r2SCAN meta-GGA gives La2CuS4 (space group P21/c) a highest phonon frequency ω_max of 463 cm^-1, a first moment of the normalized phonon density of states of 178 cm^-1, a Debye temp. (from avg. phonon frequency) of 341 K, a largest frequency gap in the phonon band structure of 125 cm^-1, a ZPE of 33.1 meV per atom and a specific heat capacity at constant volume c_V (T = 298 K) of 0.345 J/(g K).
r2SCAN meta-GGA gives Gd5Lu3O12 (space group I2_12_12_1, no. 24) a highest phonon frequency ω_max of 599 cm^-1, a highest LO phonon frequency at Γ of 589 cm^-1, a first moment of the normalized phonon density of states of 296 cm^-1, a Debye temp. (from avg. phonon frequency) of 568 K, a largest frequency gap in the phonon band structure of 40 cm^-1 and a ZPE of 55.1 meV per atom.